* w-AlN, Sb atom occupying a N lattice site, charge +2, spin 1, about Cs symmetry, nucleus: Al with 4 N at 1.84 to 1.95 Å and 1 Al at 2.58 Å, 4.68 Å from the atom with the most spin, mean of 2 alike: HSE06 (remark: the isotropic part lacks core polarization) ²⁷Al principal hyperfine constant Aii (smallest in magnitude) 4.24 MHz, aluminum-27 A-tensor principal value ranked second by magnitude 4.44 MHz, largest-magnitude principal component of A(²⁷Al) 8.15 MHz